lead arsenide (Pb2As) (P-3m1, trigonal) by optB86b-vdW → density 9.66 g/cm³, states at Fermi level 0.52 per eV per atom
barium palladium oxide (Ba3PdO4) (I4/mmm, tetragonal) by r2SCAN+rVV10 → net magnetic moment 0.0 μB per atom
Zn3(CN2)2(OH)F (Imm2, orthorhombic) by r2SCAN+rVV10 → formation energy -0.7 eV per atom
La4Hf3O12 (R-3) by hybrid DFT (HSE06) → computed band gap 5.9 eV
Pb3 S2 Se1 (I4/mmm, tetragonal) by DFT (r2SCAN) → net magnetic moment 0.0 μB per atom
Ca1 In1 Sr1 Te4 Y1 (P2/m, monoclinic), temperature: 300 by Boltzmann equation in r2SCAN → mean lattice thermal conductivity at 300 K by the Boltzmann equation in r2SCAN 1.85 W/(m K), lattice thermal conductivity in its worst direction at 300 K by the Boltzmann equation in r2SCAN 1.64 W/(m K), ratio of the best direction's lattice thermal conductivity to the worst's at 300 K by the Boltzmann equation in r2SCAN 1.24, mean width of the phonons, as a share of their frequency, in r2SCAN at 300 K 2.2 %, share of the lattice thermal conductivity that is tunnelling between modes at 300 K by the Boltzmann equation in r2SCAN 7.15 %
intermetallic V2MoRu (Fm-3m, cubic) by DFT (r2SCAN) → formation energy -0.3 eV per atom
sodium gold sulfide (Na3Au5S4) (R-3m, rhombohedral) by DFT (r2SCAN) → bulk modulus 28 GPa
Cd1 Ge1 Rb2 Te4 (I-42m, tetragonal), (110) slab by r2SCAN+rVV10 → ionization potential 3.3 eV
lithium zinc germanide (LiZn2Ge) (Fm-3m, cubic) by DFT (r2SCAN) → net magnetic moment 0.0 μB per atom
Ag1 Li1 Lu2 Mg8 S12 (F222, orthorhombic) by DFT (r2SCAN) → volume 18 Å³ per atom
platinum titanium oxide (Pt2TiO6) (P4_2/mnm, tetragonal), temperature: 300, mass of: Pt, mass: 54.9 by Boltzmann equation in r2SCAN+U, with Pt's mass set to 54.9 → mean lattice thermal conductivity at 300 K by the Boltzmann equation in r2SCAN+U, with one element's mass changed 31.94 W/(m K), lattice thermal conductivity in its best direction at 300 K by the Boltzmann equation in r2SCAN+U, with one element's mass changed 38.23 W/(m K), lattice thermal conductivity in its worst direction at 300 K by the Boltzmann equation in r2SCAN+U, with one element's mass changed 28.80 W/(m K), ratio of the best direction's lattice thermal conductivity to the worst's at 300 K by the Boltzmann equation in r2SCAN+U, with one element's mass changed 1.33, mean lattice thermal conductivity with one isotope of each element at 300 K by the Boltzmann equation in r2SCAN+U, with one element's mass changed 32.34 W/(m K), mean width of the phonons, as a share of their frequency, at 300 K by the Boltzmann equation in r2SCAN+U, with one element's mass changed 0.73 %
silver telluride (AgTe2) (P-3m1, trigonal), (12-31) slab by r2SCAN+rVV10 (remark: perhaps lowered by a distortion) → surface energy 0.4 J/m²
Nb3 Se2 Te6 W1 (Imm2, orthorhombic) by vdW-DF3-opt2 → density 7.81 g/cm³, energy above competing phases 53 meV/atom, states at Fermi level 0.71 per eV per atom
chalcopyrite CdGeAs2, (211) slab by r2SCAN+rVV10 → surface energy 0.8 J/m²
delafossite CuAlO2 (R-3m, rhombohedral), temperature: 600, bands: hse06, doping: 21 by Boltzmann transport at a constant relaxation time (r2SCAN's bands fitted to HSE06's, with spin-orbit coupling) → Seebeck coefficient with 10²¹ electrons per cm³ at 600 K from the bands alone -110 μV/K, conductivity mass with 10²¹ electrons per cm³ at 600 K 0.86 mₑ, complexity factor with 10²¹ electrons per cm³ at 600 K 3.6, peak power factor with electrons at 600 K for 10 fs 39.6 μW/(cm K²), peak power factor with electrons at 600 K for 10 fs along the best axis 40.3 μW/(cm K²), ratio of the best axis's peak power factor with electrons at 600 K to the worst axis's at that doping 1.6
zirconium beryllium germanide (Zr3Be2Ge2) (Immm, orthorhombic), spin-orbit: if heavy by DFT (r2SCAN) → phonon-limited resistivity at 300 K along the best direction in r2SCAN, with any correction for spin-orbit coupling 12.72 μΩ cm, ratio of the highest to the lowest resistivity by direction in r2SCAN, with any correction for spin-orbit coupling 2.58, phonon-limited resistivity at 77 K by Ziman's formula in r2SCAN, with any correction for spin-orbit coupling 2.20 μΩ cm, rise of the phonon-limited resistivity with temperature at 300 K in r2SCAN, with any correction for spin-orbit coupling 0.399 % per K, Drude lifetime of the electrons at 300 K 19.0 fs, plasma energy in r2SCAN 3.62 eV
Cs4 I2 Te1 (Cmmm, orthorhombic) by DFT (r2SCAN) → formation energy -1.5 eV per atom
intermetallic Ac3Os (P6_322, hexagonal) by DFT (r2SCAN) → logarithmic mean energy of the phonons that couple in r2SCAN 6.5 meV, London penetration depth without defects in r2SCAN 98 nm, coherence length without defects in r2SCAN 883 nm, product of λ and the phonons' mean square energy 25 meV²
Ag1 Ba1 Li1 Si1 Te4 (I-4, tetragonal), (100) slab by r2SCAN+rVV10 → surface energy 0.4 J/m²
intermetallic La2Y (P6_3/mmc, hexagonal), spin-orbit: if heavy by anisotropic Eliashberg theory in r2SCAN (remark: relaxed again to a volume 9% larger than its try's) → superconducting temperature by anisotropic Eliashberg theory in r2SCAN, with any correction for spin-orbit coupling 13.7 K
HoVO4 (I41/amd) by r2SCAN+rVV10 → largest acousto-optic figure of merit for longitudinal sound 2.44 10⁻¹⁵ s³/kg, largest Brillouin figure n⁷p²/ρv 149 10⁻⁹ m² s/kg, change of the mean refractive index with pressure 2.63 10⁻³ per GPa, largest stress-optic coefficient 14.49 per TPa
scandium indium oxide (Sc3In5O12) (R-3, rhombohedral) by hybrid DFT (HSE06) → computed band gap 3.8 eV
F1 Mg1 O2 Y1 (R3m, rhombohedral), temperature: 300, mass of: Mg, mass: 89.0 by Boltzmann equation in r2SCAN, with Mg's mass set to 89 → share of the lattice thermal conductivity that is tunnelling between modes at 300 K by the Boltzmann equation in r2SCAN, with one element's mass changed 2.00 %, share of the heat-carrying phonons' scattering that is by four-phonon collisions at 300 K by the Boltzmann equation in r2SCAN, with one element's mass changed 5.0 %, free path beyond which half of the heat is carried at 300 K by the Boltzmann equation in r2SCAN, with one element's mass changed 80.8 nm, lattice thermal conductivity along a at 300 K by the Boltzmann equation in r2SCAN, with one element's mass changed 14.20 W/(m K), lattice thermal conductivity along b at 300 K by the Boltzmann equation in r2SCAN, with one element's mass changed 14.20 W/(m K), lattice thermal conductivity along c at 300 K by the Boltzmann equation in r2SCAN, with one element's mass changed 14.25 W/(m K)